First-principles data

Task: estimate the r2SCAN result for Ta6NiSn2 (space group P-62m).
Answer: Ta–Ni nearest-neighbor distance 2.48 Å and Ta–Sn nearest-neighbor distance 2.85 Å

Q: What does r2SCAN give for NiNb$_3$B$_7$ (space group Cmcm)?
A: The shortest B–B bond length is 1.69 Å, the Ni–B nearest-neighbor distance is 2.16 Å and the Nb–B nearest-neighbor distance is 2.39 Å.